the gas-phase dissociation AsH2(OMe)⁺ → AsH2⁺ + OCH3 / ωB97M-V//ωB97X-D3(BJ) (remark: not checked against measurements) / energy of dissociation at 0 K: 2.91 eV
amorphous HfO₂ with 6.7 OH/nm², tricarbonyl(trimethylenemethane)ruthenium adsorbed on a full inhibitor layer of butylphosphonic acid (bound by BuPO3H2 + OH* → PC4H10O3* + H2O; 3.3 per nm²), less one molecule per cell,, 1.19 nm² periodic slab model / HSE06-D3(BJ)//r2SCAN+rVV10 (remark: not checked against measurements; one patch of a glass that a learned potential made) / molecular adsorption energy (negative if bound): -0.86 eV
Pt(111), with a quarter layer of O in fcc hollows (2×2), surface Pt atom (bonded to 12 Pt; 3.5 Å below the surface's top heavy atom; one of 16 alike) / r2SCAN+rVV10 / Pt-Pt bond length (min): 2.75 angstrom / maximum Pt–Pt bond length: 2.87 angstrom
gaseous GeMe(OH)2⁺, singlet, cation of: dihydroxo(methyl)germanium / ωB97X-D3(BJ) / Ge–C distance: 1.902 angstrom / r(Ge-O) (center to ligand): 1.701 angstrom / smallest angle between Ge–C and Ge–O bonds at the same Ge atom: 120 ° / maximum C–Ge–O valence angle: 129 ° / O–Ge–O interatomic angle: 111 °
surface decomposition of Al(C₂H₅)I* to Al(C₂H₅)* + I* on the Al termination of Al₃Ta(110) / optB88-vdW//rev-vdW-DF2 (remark: the same calculation in rev-vdW-DF2 missed its lab check; the saddle has no imaginary mode on a rigid slab; the top lies below the separated reactants or products) / reaction barrier measured from the adsorbed reactant: 0.31 eV
α-quartz SiO₂ (P3₂21, No. 154), aluminum incorporated on the silicon sublattice (Al_Si) / DFT-HSE06 (remark: a lower state may be missing; not checked against measurements) / ZPL energy for electron capture by the 0 charge state: 6.48 eV / structural relaxation energy after a defect of charge 0 captures an electron: 1.34 eV / average phonon energy ⟨ħω⟩ for electron trapping at a defect of charge 0: 93 meV / lower limit of the Huang-Rhys parameter for electron capture at q = 0: 14.4 / classical activation energy for non-radiative electron capture by a centre of charge 0: 4.92 eV / luminescence peak if a centre of charge 0 captures an electron radiatively: 5.14 eV
anatase TiO₂ co-doped with 1 Y and 1 P on Ti sites per 8 formula units, most stable configuration found, fully relaxed cell, Cm symmetry, parent anatase axes a ≤ b / DFT-PBEsol (remark: the same calculation in PBEsol on the r2SCAN+rVV10 structure missed its lab check; the anatase cell is partly reconstructed) / aa component of the electronic dielectric tensor: 5.96 / ε^∞_bb: 5.87 / optical permittivity ε∞ along c: 5.11
a-In–Ga–Zn–O with cation ratio In:Ga:Zn = 4:2:3, O atom (bonded to 1 In, 1 Ga and 2 Zn; 3.44 Å from the defect) at interstitial H (charge -1; as a hydroxyl; nearest metals Zn at 2.4 Å, Ga at 2.5 Å, Zn at 3.0 Å, In at 3.2 Å and Ga at 3.3 Å) / LAK on r2SCAN geometries (remark: such values missed their lab check; a learned potential made the glass; it may ionize in a larger cell; metals trap two of the electrons, and in HSE06 such forms are almost never as stable as charge +1; includes a lasting rearrangement of the glass) / ¹⁷O quadrupole coupling C_Q (eQV_zz/h): 2.72 MHz